r²SCAN+rVV10 predicts that the (11-20) surface of NaMo3Se3 (space group P63/m) has a surface energy per unit area of 0.4 J m-2.
r2SCAN gives Ti5Hg3B4CN (space group P3m1, trigonal) an enthalpy of formation of -0.9 eV/atom.
r²SCAN+rVV10 predicts that CsAgHfSe2S (space group Pnma, orthorhombic) has a shear modulus of 21 GPa and an E-modulus of 53 GPa.
r2SCAN predicts that Th3HfO8 (space group Pm-3m, cubic) has a net spin moment of 0.0 Bohr magnetons per atom.
r2SCAN predicts that HfPt6Ag (space group P4/mmm, tetragonal) has a net spin moment of 0.0 Bohr magnetons per atom.
r2SCAN gives a (10-12)-oriented surface of Ti2GaO (space group P6_3/mmc, hexagonal) a surface energy per unit area of 1.6 J m-2.
r2SCAN predicts that Li7ScHf2N6 (space group P-31m, trigonal) has a K_0 of 141 GPa.
HSE06 predicts that La9GaSe11 (space group C2, monoclinic) has a theoretical bandgap energy of 0.1 eV.
r2SCAN gives BeGa2Si2O8 (space group I4_1/acd, tetragonal) an average volume per atom of 9 A^3/atom.
r²SCANh gives Zn16Sn8Si8BiP31 (space group P1, triclinic) a net spin moment of 0.0 Bohr magnetons per atom.
DD-RSH-CAM gives SiNF (space group P-3m1, trigonal) a theoretical bandgap difference (lowest direct − fundamental, DD-RSH-CAM) of 0.25 eV.
r²SCANh gives Sc31GaSe32S16 (space group C2/m, monoclinic) a theoretical E_gap with SO coupling of 1.48 eV, a ρ of 4.05 g/cm³ and a signed distance to the hull of all other phases (positive above) of 19 meV per atom.